First-principles data

r2SCAN meta-GGA predicts that hexagonal Au₆Zn₆Ga (P6/mmm, hexagonal) has a formation energy per atom of -0.13 eV/atom. r2SCAN+rVV10 gives Cs2RbScBr6 (Pmmn) a formation energy per atom of -2.03 eV/atom. r2SCAN meta-GGA gives BaCa(SeO4)2 (R-3) a formation energy per atom of -1.81 eV/atom. r2SCAN+rVV10 predicts that FrTiPo2 (C2/c) has a formation energy per atom of -0.81 eV/atom. r2SCAN meta-GGA predicts that triclinic Ga₂O(PO₄) (P1̄, triclinic) has a formation energy per atom of -2.12 eV/atom. r2SCAN meta-GGA predicts that Ti12PtIn3 (P4/mmm) has a formation energy per atom of -0.28 eV/atom. r2SCAN meta-GGA gives trigonal Y₂CmN₃ (P3̄m1, trigonal) a formation energy per atom of -1.82 eV/atom. r2SCAN meta-GGA predicts that rhombohedral SrMg₂Ag₂Ga₂ (R3̄m, rhombohedral) has a formation energy per atom of -0.28 eV/atom. r2SCAN+rVV10 gives rhombohedral K₃Y₃ThTe₈ (R3̄m, rhombohedral) a formation energy per atom of -1.60 eV/atom. r2SCAN meta-GGA predicts that monoclinic Ba₂Zn₃Al₂ (C2/m, monoclinic) has a formation energy per atom of -0.16 eV/atom. r2SCAN meta-GGA gives monoclinic Sr₃Pt₃Ge (C2/m, monoclinic) a formation energy per atom of -0.87 eV/atom. r2SCAN meta-GGA gives monoclinic CuSeF (P2/m, monoclinic) a formation energy per atom of -0.89 eV/atom. r2SCAN meta-GGA gives cubic Nb₃Mo₅ (Im3̄m, cubic) a formation energy per atom of -0.11 eV/atom. r2SCAN+rVV10 gives triclinic Rb₂SiTe₃ (P1̄, triclinic) a formation energy per atom of -0.79 eV/atom. r2SCAN meta-GGA gives monoclinic Fe₂Co₈Rh (C2/m, monoclinic) a formation energy per atom of 0.01 eV/atom. r2SCAN+rVV10 predicts that orthorhombic KAuThSe₃ (Cmcm, orthorhombic) has a formation energy per atom of -1.46 eV/atom. r2SCAN meta-GGA predicts that tetragonal YHfPd₆ (P4/mmm, tetragonal) has a formation energy per atom of -0.90 eV/atom. r2SCAN+U gives monoclinic Mn₅(PO₄)₂(P₂O₇)₂ (P2₁/c, monoclinic) a formation energy per atom of -2.32 eV/atom. r2SCAN meta-GGA gives tetragonal VRhPdZn (P4mm, tetragonal) a formation energy per atom of -0.45 eV/atom. r2SCAN+rVV10 gives orthorhombic BaPtBiSb (Cmcm, orthorhombic) a formation energy per atom of -0.84 eV/atom. r2SCAN+U gives monoclinic K₂USi₆O₁₅ (C2/c, monoclinic) a formation energy per atom of -3.11 eV/atom. r2SCAN meta-GGA gives tetragonal ordered YPt₂Sn₀.₅Si₁.₅ (P4̄m2, tetragonal) a formation energy per atom of -1.05 eV/atom. r2SCAN meta-GGA gives orthorhombic EuZnSn (Pnma, orthorhombic) a formation energy per atom of -0.62 eV/atom. r2SCAN meta-GGA predicts that Ag6Ga (R-3) has a formation energy per atom of 0.02 eV/atom.